Crystal; Space group; Functional; Vzz at the N nucleus [×10²¹ V/m²]; η of the EFG at N; Magnitude of the N quadrupole coupling constant [MHz]; Position of the highest-frequency peak in the nitrogen NQR spectrum [MHz]; Vzz at the La nucleus [×10²¹ V/m²]; η of the EFG at La
NH4La(SO4)2; P2_1/m, monoclinic; r2SCAN meta-GGA; 0.74; 0.84; 0.364; 0.350; 11.8; 0.70